orthorhombic Pt2Al in Pnma, #62 by r²SCAN → d_max from Al to its first coordination shell 2.905 Å
monoclinic Mn2Co2Al7 in C2/m, #12, +2% biaxial strain in the (001) plane by r²SCAN → d_max from Al to its first coordination shell 2.949 Å, perpendicular strain ε⊥ along the (001) normal -0.983 %